crystal & symmetry & case & functional & mean atomic volume [Å³ per atom] \\
\hline
Hf2ZrTiO8 & P2 & - & MACE-MPA-0 (machine-learned potential) & 13.8 \\
Cs$_2$RbTaO$_8$ & I$\bar{4}$2m, no. 121 & +3% (001) biaxial strain & LDA & 17.4 \\